Calculated properties

When PSe2F [Amm2] is calculated with DFT-PBEsol, the density is 3.144 g/cm³, the mean distance to the nearest neighbour is 1.979 Å, the lattice constant a is 3.780 Å, the lattice constant b is 10.31 Å, the lattice constant c is 11.27 Å and the mean distance from the P site to its first shell of neighbours is 2.374 Å. When Ca2SeTe [R3m] is calculated with DFT-r2SCAN, the density is 2.998 g/cm³, the mean distance to the nearest neighbour is 2.903 Å, the lattice constant a is 4.804 Å, the lattice constant c is 23.84 Å and the mean distance from the Ca site to its 4 nearest neighbours is 2.958 Å. When AgCu3Co2Sb2 [R3m] is calculated with DFT-PBEsol, the density is 9.107 g/cm³, the mean distance to the nearest neighbour is 2.478 Å, the lattice constant a is 4.026 Å, the lattice constant c is 25.72 Å and the mean distance from the Sb site to its first shell of neighbours is 2.812 Å. When In4AlAsSb4 [R-3m] is calculated with DFT-r2SCAN, the density is 6.637 g/cm³, the mean distance to the nearest neighbour is 2.919 Å, the lattice constant a is 4.162 Å, the lattice constant c is 52.44 Å and the mean distance from the Al site to its 6 nearest neighbours is 2.863 Å.